Computed values

Y2PdGa [Amm2] was studied in DFT-PBEsol, where its bulk modulus equals 79 GPa.